Within r²SCAN shifted to the HSE06 gap, TlSn2SbO8 (Cmmm) is found to have an index of refraction for a-polarized light (589 nm) of 2.06, a refractive index n along [010] at λ = 589 nm of 2.14 and a refractive index for 589 nm light polarised parallel to the c-axis of 2.14.

Na3Tl3SrI8 (R-3m) was studied in r²SCAN+rVV10, where its theoretical electronic band gap equals 3.00 eV.

SrTeO3 (P21/c) was studied in r2SCAN meta-GGA, where its per-atom electron population of the occupied Te(5s) states equals 1.3, its Te 5s-band center vs. VBM (occupied states) equals -7.79 eV, its per-atom electron population of the occupied Te(5p) states equals 2.0, its Te 5p-band center vs. VBM (occupied states) equals -3.81 eV, its per-atom electron population of the occupied O(2p) states equals 5.1 and its O 2p-band center vs. VBM (occupied states) equals -2.04 eV.

Within r2SCAN meta-GGA, Ga2AgPt3 (P4/mmm) is found to have an average Bader volume of Pt of 18.4 Å3, an average Bader volume of Ag of 15.5 Å3 and an average Bader volume of Ga of 10.2 Å3.

Within HSE06 hybrid DFT, Ca3N4 (C2/m) is found to have a theoretical lowest direct bandgap of 0.47 eV, a theoretical Eg^SOC of 0.41 eV and a theoretical smallest direct gap including spin–orbit coupling (SOC) of 0.47 eV.

Within r2SCAN meta-GGA, Na2LuF6 (P1) is found to have an electron effective mass m* of 25.00 m₀.

FeTlBr2F (P4/mmm) was studied in r²SCAN+U, where its separation of the two highest valence bands in the VBM spin channel equals 0.84 eV.

MnIn2Se3S (P1) was studied in r²SCAN+rVV10, where its Se 4p-band center vs. VBM (occupied states) equals -2.30 eV, its per-atom electron population of the occupied S(3p) states equals 4.8 and its S 3p-band center vs. VBM (occupied states) equals -2.65 eV.

InNi3Te2 (I4/mmm) was studied in r2SCAN meta-GGA, where its resistivity × MFP, worst axis equals 32.9 ×10⁻¹⁶ Ω m² and its transport spin polarization Pt equals 31 %.

anti-ThCr2Si2-type BiLa2O2 was studied in r2SCAN meta-GGA, where its volume-specific absorption cross-section σ_abs/V of a small sphere in H₂O (400–700 nm) equals 6.2 μm²/μm³ and its volume-specific absorption cross-section σ_abs/V of a small sphere in H₂O (700–1350 nm) equals 28 μm²/μm³.

RbMgMnCl5 (C2/c) was studied in r²SCAN+U+rVV10, where its separation of the two highest valence bands in the VBM spin channel equals 0.00 eV.

Within r²SCAN+rVV10, Sr5Sb4 (Cmce) is found to have an electron effective mass along c of 0.52 m₀, an electron effective mass along the b axis of 0.71 m₀ and an electron effective mass along a of 6.9 m₀.